First-principles data

We ran r2SCAN with half a core hole on an O atom (neighbours Zn at 1.97 Å (which has 4 O), Zn at 2.06 Å (4 O), In at 2.13 Å (6 O), In at 2.14 Å (6 O)) in a-In–Ga–Zn–O with cation ratio In:Ga:Zn = 4:1:1 (pristine, quenched model 3, 1 eV broadening, energies calibrated against the measured ZnO peak) (remark: not checked against measurements; a learned potential made the glass) and found that its peak cross-section of the O K-edge absorption (1st of 4 peaks) is 0.86 Mb, its peak cross-section of the O K-edge absorption (2nd of 4 peaks) is 1.00 Mb, its peak cross-section of the O K-edge absorption (3rd of 4 peaks) is 0.88 Mb and its peak cross-section of the O K-edge absorption (4th of 4 peaks) is 0.44 Mb. When fluorite-type lanthanum dihydride in Fm-3m (structure optimized with r2SCAN) is calculated with DFT (PBEsol), the ballistic conductance per area (across the (001) plane) is 0.416 ×10¹⁵ S/m², the ballistic conductance per area (across the (110) plane) is 0.427 ×10¹⁵ S/m² and the ballistic conductance per area (across the (111) plane) is 0.453 ×10¹⁵ S/m². When the gas-phase dissociation AlMe(Me-amd) → Al(Me-amd) + CH3 (Me-amd: N,N'-dimethylacetamidinato) is calculated with ωB97M-V//ωB97X-D3(BJ) (remark: not checked against measurements), the bond dissociation energy at 0 K is 1.91 eV. We ran r2SCAN on r2SCAN+rVV10 geometries on the reaction Si-O + NH3 → Si-NH2 + H-O of one molecule with one Si-O bond in amorphous Si₂₈B₆P₄O₇₅ (BPSG, 3 B : 2 P : 14 Si) (at a typical Si–O–Si linkage of 150°, breaking bond 1.61 Å, target Si bonded to 4 O, leaving O to 2 Si) (remark: the same calculation in r2SCAN+rVV10 missed its lab check on reaction energies; the glass is a bond-switching model) and found that its reaction energy (from the free gas and the empty glass, negative if favourable) is 1.14 eV. When the reaction AlCl3 → AlCl2* + Cl* at a full inhibitor layer of (dimethylamino)trimethylsilane (bound by SiMe3(NMe2) → SiC5H14N* + ½ H2; 1.9 per nm²) on clean Ru(0001) (slab cell with a surface area of 1.57 nm²) is calculated with optB88-vdW//r2SCAN+rVV10 (remark: not checked against measurements; the inhibitors move aside, over an unknown barrier; the top may be a constrained point on the way into the layer), the transition-state energy (relative to the separated reactants) is 0.02 eV and the shift of the transition-state energy by the inhibitor (inhibited less uninhibited surface, each at its best site) is 2.22 eV. We ran RPBE on an adsorbed Ru monomer on a pseudomorphic Ir double layer on Rh(111) (remark: the same calculation in r2SCAN+rVV10 missed its lab check on metal adatoms; functionals disagree on its spin; the added element's arrangement is assumed) and found that its adsorption energy from the free atom (negative if bound) is -4.414 eV. When a Pca2_1 ZrO₂ (010) slab in vacuum (4 cation layers) (c-axis polarization, 2 H₂O added to each side of the slab, in-plane cell area 27 Å²) is calculated with r2SCAN+rVV10 (remark: not checked against measurements; it may have no barrier to the lower form; only metastable), the spacing between cation layers 1 and 2 (counted from the surface, mean of both faces) is 2.321 Å and the spacing between cation layers 2 and 3 (counted from the surface, mean of both faces) is 2.704 Å. When a suspended (111)-oriented film, 0.73 nm in thickness, of cubic Mo (molybdenum) in Im-3m (thickness of 8 atomic planes) is calculated with RPBE on rescaled r2SCAN geometries (remark: not checked against measurements), the excess energy over the bulk crystal (0 K) is 0.794 eV/atom and the excess energy per nominal surface area (0 K) is 2.92 J/m². When CoCp2 adsorbed on β-Si3N4(0001) with 6.0 NH2 and 6.0 NH per nm² (coverage 0.67 × 10¹⁴ cm⁻², molecular state) is calculated with r2SCAN+rVV10, the shortest nonbonded distance from adsorbate H to surface H is 2.21 Å, the largest change in Co-C bond length on adsorption is -0.072 Å and the largest change in C-C bond length on adsorption is 0.038 Å. When a Si dangling bond (backed by three O) with added F near the interface of nitrided SiO2 on Si(001) (5.9 angstroms inside the SiO₂ (amorphous) from interface 1) is calculated with hybrid DFT (HSE06) (remark: one site in one model; the site was built around H, so may be tight; a lower structure may be missing; not checked against measurements), the passivation reaction energy (negative if exothermic) exchanging atoms with F2 molecules (Fermi level at mid-gap of Si) is -5.88 eV and the passivation reaction energy (negative if exothermic) from HF, releasing 1/2 H2 (Fermi level at mid-gap of Si) is -2.98 eV. When the elementary step CH₃NC(CH₃)(O)NCH₃* + O* → CH₃NC(CH₃)(O)NCH₂* + OH* on Co(0001) is calculated with harmonic transition-state theory on rev-vdW-DF2 (remark: this method missed its lab check on barriers), the log10 of the forward rate constant in s⁻¹ (200 °C, per site at unit coverages) is 1.2, the log10 of the forward rate constant in s⁻¹ (300 °C, per site at unit coverages) is 3.3, the log10 of the forward rate constant in s⁻¹ (400 °C, per site at unit coverages) is 4.7 and the log10 of the backward rate constant in s⁻¹ (300 °C, per site at unit coverages) is 3.9. When the gas-phase dissociative electron attachment e⁻ + P(OMe) → P⁻ + OCH3 is calculated with r2SCAN-D4//ωB97X-D3(BJ) (remark: not checked against measurements), the thermochemical threshold energy at 0 K is 2.42 eV.